Computed values

[r2SCAN+rVV10] MFM capacitor at 0 V (ferroelectric: Pca21 Hf0.5Zr0.5O2 (111), both electrodes: Pt (111)), 6 cation planes thick, ordered alloy, fcc Pt strained to fit the film, abrupt single-domain model, polarization counted from cubic fluorite, with 1/2 N added for each outermost cation at its top interface (remark: not checked against measurements; an electrode reconstructed; such voltages were far off in lab checks, mostly with the wrong sign): built-in voltage Vbi (top minus bottom electron barrier, D = 0) = 0.09 V
[HSE06 (partly with r2SCAN force constants) + T-matrix] cubic MgO (Fm-3m), F dopant on an O site, charge state +1 (remark: not checked against measurements; the defect's scattering is probably a little low; a charged defect's resonance can depend on the cell's size): lowest phonon scattering resonance frequency (sharp or broad) from phase-shift analysis = 7.6 THz
[LAK on r2SCAN geometries] In-Ga-Zn oxide (amorphous, 1:2:1 metal atomic ratio), O atom (bonded to 1 In, 2 Ga and 1 Zn at 1.88 to 2.30 Å), defect-free, melt-quenched sample 6 (remark: such values missed their lab check; a learned potential made the glass): ¹⁷O QCC (C_Q) = -3.12 MHz
[HSE] 4H-SiC (P63mc), vanadium (V, which isn't a vacancy) on Si's site next to a vacancy of C, on the hexagonal site of C and the hexagonal site of Si, net spin 1 μB at charge +2 and 2 μB at charge +1, in a metastable form at charge +2 (remark: such barriers missed their lab check, and real ones can be far lower): ΔEb for hole capture, q = +1 (classical, from potential energy curves along the configuration coordinate) = 0.03 eV, Marcus hole-capture barrier, q = +1 = 0.03 eV
[HSE06-D3(BJ)//r2SCAN+rVV10] hydroxylated hexagonal La2O3(0001) (10.0 OH nm⁻²), reaction O-AlCl2* + H2O → O-AlCl(OH)* + HCl (co-reactant's ligand exchange; following O-H* + AlCl3 → O-AlCl2* + HCl; the grafted Al is bonded to one O and one OH of the surface), 1.20 nm² simulation cell (remark: r2SCAN+rVV10 missed its lab check on barriers; other bonds change too; the barrier may be largely the molecule's release from another site; the products lie above the transition state; the saddle covers only part of the step; the saddle may be that of another motion): activation energy from the adsorbed state = 0.96 eV, energy of the transition state above the separated reactants = 0.13 eV, overall energy barrier including desorption (largest rise from any state to a later one) = 2.01 eV
[ωB97M-V//ωB97X-D3(BJ)] gas-phase dissociative ionization e⁻ + Pt(OH)(acac) → Pt(acac)⁺ + OH + 2 e⁻, acac: acetylacetonato (remark: not checked against measurements): thermodynamic energy threshold E_thr at 0 K = 10.60 eV
[rev-vdW-DF2] solid Zn2(C6H14O2PSe2)4 (C6H14O2PSe2 has SMILES CC(C)OP(=[Se])([Se-])OC(C)C), molecular crystal, SG C2/c, 2 f.u./primitive cell: ρ = 1.881 g cm⁻³, unique-axis cell parameter = 17.111 angstrom
[HISS] alpha-Al2O3 (R-3c), N on O's site, net spin 1 μB at charge 0 and 0 μB at charge -1 (remark: such values missed their lab check): ΔE_rel at q = 0, initial geometry q = -1 = 1.60 eV, electron–phonon coupling strength (Huang–Rhys factor) in charge state 0, from the geometry of charge state -1 = 22, accepting-mode phonon energy ħΩ for charge state 0, along the 0/-1 configuration coordinate = 66 meV, ΔE_rel at q = -1, initial geometry q = 0 = 1.62 eV, electron–phonon coupling strength (Huang–Rhys factor) in charge state -1, from the geometry of charge state 0 = 21, accepting-mode phonon energy ħΩ for charge state -1, along the 0/-1 configuration coordinate = 69 meV
[HSE06 on r2SCAN geometries] anatase TiO2 (I41/amd) with H on 3.12% of the O sites (1.8×10²¹ cm⁻³), periodic array of neutral dopants, at the undoped r2SCAN lattice, no spin-orbit coupling (remark: not checked against measurements): EF − EC (rigid-band approximation, undoped host at the same electron concentration) = 0.495 eV, N(EF) of the undoped host with rigid bands filled to the same electron concentration = 7.6e+21 per eV per cm³
[r2SCAN with half a core hole] a-InZnO (In:Zn = 5:1), O atom (neighbours In at 2.10 Å (which has 5 O), In at 2.11 Å (6 O), In at 2.14 Å (5 O), In at 2.34 Å (6 O); 2.11 Å from the defect) at an O vacancy (charge +2; the missing O was bonded to 4 In; nearest metals In at 2.1 Å, In at 2.4 Å, In at 2.6 Å, In at 3.1 Å and In at 3.1 Å) (remark: such values missed their lab check; a learned potential made the glass): ΔE_onset (O K-edge XAS, relative to the same atom without the defect) = 0.36 eV, centre-of-gravity shift of the O K-edge absorption spectrum with respect to the same atom in the defect-free cell = -0.01 eV
[harmonic transition-state theory on optB88-vdW//rev-vdW-DF2] reaction Rh(C2H4)2(acac)* + O* → Rh(C2H4)2* + CH3C(O)2CHC(CH3)O* on Rh(100), acac: acetylacetonate (remark: the same calculation in rev-vdW-DF2 missed its lab check on barriers; only an estimate, as no saddle converged): log10 of the forward reaction rate per site in s⁻¹ at unit coverages and 200 °C = -5.4, log10 of the forward reaction rate per site in s⁻¹ at unit coverages and 300 °C = -2.2, log10 of the forward reaction rate per site in s⁻¹ at unit coverages and 400 °C = 0.1, log₁₀(k_−1/s⁻¹), reverse step, per site with θ = 1 for each reacting adsorbate, T = 300 °C = -3.7
[r2SCAN+rVV10] hydroxylated m-HfO2(-111) with 2.3 terminal and 2.3 bridging OH groups per nm², band of the bend of CH bonded to two C and Ru (the 5th highest in wavenumber of 6 such; 2 modes per cell) at the reacting site after the step O-H* + RuCp2 → O-Ru(C5H5)* + CpH, slab model with a cell area of 1.3 nm² (remark: such values missed their lab check in r2SCAN+rVV10; the product may have lower forms): ν̃_harm of the band's lowest-wavenumber component = 915 1/cm, upper end of the band's harmonic frequency range = 927 1/cm
[GGA-PBEsol] Zn_2 supported on β-Si3N4 (10-10) with 4.5 NH2 per nm² and 4.5 NH per nm², no reaction with the surface (remark: the same calculation in r2SCAN+rVV10 missed its lab check): total energy difference, heaped or upright configuration minus flat-lying configuration = 0.09 eV
[DD-PBE0 on HSE06 geometries] h-BN (P63/mmc), Mg on B's site next to interstitial H, at the measured lattice, charge +1, spin 1/2, about C1 symmetry, nucleus: Mg with 4 N at 1.96 to 2.12 Å and 1 H at 2.12 Å, part of the defect, 2.0 Å from the atom with the most spin: ²⁵Mg nuclear quadrupole coupling constant = -12.0 MHz, Voronoi spin population of the atom = 0.000 electrons
[rev-vdW-DF2] reaction Ru(cod)(CO)3* → Ru(cyclo[CCH2CH2CHCHCH2CH2CH])(CO)3* + H* on Ru(0001) precovered with 7.5 CO per nm², 1.59 nm² cell, cod: 1,5-cyclooctadiene (remark: this method missed its lab check on clean surfaces' barriers): saddle-point energy with respect to the gaseous reactant = -3.10 eV, difference in gas-referenced transition-state energy between the covered and clean surfaces (covered − clean) = 0.65 eV
[PBEsol ΔSCF on r2SCAN+rVV10 geometries] F/Si(100)-(2×1) (1 ML, one F per dimer atom), N atom (bonded to 2 C and Ta; one of 4 alike) of intact adsorbed Ta(NMe2)5, adsorbate coverage of 0.85 per nm² (remark: its lab check passed, but had no case like this; at best metastable, as a reacted form is lower): EB(N 1s) (adsorbate-free surface E_vac = 0, calibrated to one experimental line) = 403.94 eV
[rev-vdW-DF2] bare Al(111), ordered monolayer of the amine C12H27N (R-NH2 → RNH2*, R = dodecyl), 3.63 molecules per nm², 1 per cell (remark: this kind of calculation missed its lab check): z_max(molecules) − z_max(uncoated surface), excluding H atoms = 12.3 angstrom
[harmonic transition-state theory on r2SCAN+rVV10//rev-vdW-DF2] reaction Ta(CH3)3Cl2* → Ta(CH3)2Cl2* + CH3* on Si-terminated TaSi2(10-12) precovered with 3.9 N(CH3)2 per nm², periodic surface cell of 1.53 square nanometres (remark: the same calculation in rev-vdW-DF2 missed its lab check on clean surfaces' barriers; the layer rearranges into a higher form than its reference, and a lower one may exist; getting through the layer probably has a higher barrier; may be too fast, as any rise to the separated fragments isn't counted): log10 kf(200 °C) in s⁻¹ = -15.5, log10 kf(300 °C) in s⁻¹ = -11.4, log10 kf(400 °C) in s⁻¹ = -8.6, log₁₀ of the reaction probability per gas-surface collision at 300 °C, without blocking by the layer = -24.2
[one-shot HSE06 on r2SCAN+rVV10 orbitals and geometries] substrate-free ZrO2 film 6 cation layers thick, cut parallel to the (-111) plane of the monoclinic P21/c crystal, with 2 H2O taken up on each face, doped with 1 Si for Zr per 44 Å² cell, dopants in the second cation layer (remark: not checked against measurements; sensitive to the arrangement of H; the k-mesh can miss a band edge): ionisation energy at the face closer to the dopants = 6.79 eV, ionization energy at the surface far from the dopants = 7.37 eV, depth of the conduction band minimum below the vacuum level of the face near the dopants = 1.45 eV, electron affinity of the far surface = 2.03 eV, computed band gap (counting any surface states) = 5.35 eV
[ωB97M-V/SMD//B3LYP-D4] the aqueous cleavage of the Si-Si bond of Si(SiH3)3-SiH3 (a cluster model of silicon) by water (helped by NH3), 3 further explicit waters, etchant at 1 mol/L, associative path (remark: this method missed its lab check; in ωB97M-V/SMD it lies below a neighboring minimum, so is no barrier from that side): relative Gibbs energy of the third transition state (hydrogen transfer, 25 °C, separated reactants = 0) = 93.4 kJ mol⁻¹
[LAK + Landauer transport] fluorine at a Σ5 (001) twist grain boundary in face-centered cubic copper, substitutional solute on the Cu site, 3.13 atoms nm⁻² (remark: the same calculation in r2SCAN missed its lab check on pure metals' clean boundaries; the solute changed the boundary's structure; may not be converged): solute-induced increase in specific grain boundary resistance = 0.302 fΩ m², ASR (area-specific resistance) = 0.458 fΩ m², average reflection probability R = 33.6 %, areal Landauer conductance = 0.7328 ×10¹⁵ S/m²
[r2SCAN on HSE06 geometries] zinc-blende GaAs (F-43m), B on Ga's site next to a vacancy of Ga, charge 0, spin 3/2, about Cs symmetry, nucleus: As with 4 Ga at 2.45 to 2.47 Å, 7.27 Å from the atom with the most spin, mean of 2 alike (remark: the ground state is unsure; rough, as it's sensitive to the k-mesh): quadrupole coupling constant e²qQ/h of ⁷⁵As = 18.8 MHz
[harmonic transition-state theory on rev-vdW-DF2] reaction TiCpCl3* → TiCpCl2* + Cl* on Al-terminated γ-TiAl(110) precovered with 6.6 H per nm², periodic surface cell of 1.37 square nanometres (remark: this method missed its lab check on clean surfaces' barriers; counts from the reactant's rearranged layer; the top may be too high, as its layer is in a higher form than the reactant's; may be too fast, as any rise to the separated fragments isn't counted): log₁₀ of the reaction probability per gas-surface collision at 300 °C, without blocking by the layer = 0.0
[HSE06 on r2SCAN geometries] Ga2O3 in the amorphous phase, O atom (bonded to 3 Ga; 1.85 Å from the defect) at an O vacancy (charge +2; the missing O was bonded to 3 Ga; nearest metals Ga at 1.6 Å, Ga at 2.5 Å, Ga at 2.7 Å, Ga at 3.2 Å and Ga at 3.3 Å) (remark: such values missed their lab check; a learned potential made the glass): ¹⁷O QCC (C_Q) = 7.89 MHz
[RPBE//rev-vdW-DF2] atomic Cl adsorbed on Co/Si-terminated CoSi(100) precovered with 10.2 O per nm², 1.17 nm² cell (remark: the same calculation in rev-vdW-DF2 missed its lab check on clean surfaces; the surface itself rearranges; the layer rearranges into a lower form than its reference; may include a further rebuilding of the surface): adsorption energy (negative values indicate binding) = -2.87 eV, ΔΔE_ads vs. clean surface (positive = weaker binding) = 0.14 eV
[HSE06 on r2SCAN geometries] a-InGaO (In:Ga = 1:5), Ga atom (neighbours O at 1.86, 1.88 and 1.92 Å; H at 1.54 Å; nearest metal Ga at 3.16 Å; 1.54 Å from the defect) at an O vacancy holding one H (charge -1; as H on metal; the missing O was bonded to 1 In and 2 Ga; nearest metals Ga at 1.7 Å, In at 1.9 Å, Ga at 2.1 Å, Ga at 3.1 Å and Ga at 3.6 Å) (remark: such values missed their lab check; a learned potential made the glass; metals trap two of the electrons, and in HSE06 such forms are almost never as stable as charge +1): ⁷¹Ga quadrupole coupling constant (C_Q) = -23.6 MHz, electric field gradient asymmetry parameter = 0.53
[HSE06 on r2SCAN geometries] Ti atom dissolved interstitially in amorphous LaAlO3, charge state 0, averaged over the lowest-energy site in each cell (remark: not checked against measurements; a learned potential made the glass; charge or spin leaves the guest in some cells): solution energy relative to an isolated Ti atom = -2.34 eV
[B3LYP-D4/C-PCM with no outer waters] aqueous-phase [NbO(C2HO4)(C2O4)(H2O)2], distorted pentagonal bipyramidal, singlet, ligand bound by 4 carboxyl O, protonated at carboxyl O; ligand, in any protonation state: oxalate: minimum Nb–O_carboxyl bond distance = 2.079 angstrom, maximum Nb–O(carboxyl) bond distance = 2.404 angstrom, Nb–O_oxo distance = 1.706 angstrom, d_min(Nb–OH2) = 2.197 angstrom, max. niobium–water bond length r(Nb–Ow) = 2.256 angstrom
[HISS] interstitial H near the interface of pseudomorphic Si on Si0.75Ge0.25(001), 4.1 Å into the Si from interface 1, bonded to 2 Si at charge +1, bonded to 1 Si at charge -1, Fermi level at the VBM of Si0.75Ge0.25, against H2 molecules (remark: one site in one model; not checked against measurements): formation energy (q = +1) = 0.87 eV, formation energy (q = 0) = 1.80 eV, formation energy (q = -1) = 2.54 eV
[LAK on r2SCAN geometries] a-InGaO (In:Ga = 1:1), O atom (bonded to 2 In and 1 Ga; 2.61 Å from the defect) at an O vacancy with one H 2.4 Å away (charge -1; as H on metal; the missing O was bonded to 1 In and 2 Ga; the metals nearest to the vacant site are Ga at 1.3 Å, In at 1.9 Å, Ga at 2.2 Å, Ga at 3.6 Å and In at 3.6 Å) (remark: such values missed their lab check; a learned potential made the glass; metals trap two of the electrons, and in HSE06 such forms are almost never as stable as charge +1): ¹⁷O QCC (C_Q) = 3.38 MHz
[r²SCAN] cubic NbC (Fm-3m), Zn diffusion by exchange with a vacancy, Nb-site substitutional–vacancy pair, vacancy also on the Nb site: Q_Bader(Zn), lowest-energy state = 1.08 e, Zn magnetic moment in the lowest-energy configuration = 0 μB, relaxation volume Ω_rel of the lowest-energy state = -3.6 Å^3, minimum Zn-C distance in the ground state = 2.25 angstrom
[r²SCAN] In-Ga-Zn oxide (amorphous, 3:1:1 metal atomic ratio), O atom (bonded to 4 In; 3.88 Å from the defect) at interstitial H (charge -1; as a hydroxyl; nearest metals Zn at 2.3 Å, In at 2.4 Å, In at 2.5 Å, In at 3.0 Å and In at 3.2 Å) (remark: such values missed their lab check; a learned potential made the glass; it may ionize in a larger cell; metals trap two of the electrons, and in HSE06 such forms are almost never as stable as charge +1): ¹⁷O QCC (C_Q) = -2.63 MHz, electric field gradient asymmetry parameter = 0.45